{"compound": "monoclinic K4(H6TeO6)(P4O12)·2H2O", "space_group": "C2/c", "method": "r²SCAN", "energy separation ΔE to the next valence band [eV]": 0.00}
{"compound": "monoclinic Ho2(CO3)(OH)4", "space_group": "P21/c", "method": "r²SCAN+rVV10", "energy separation ΔE to the next valence band [eV]": 0.00}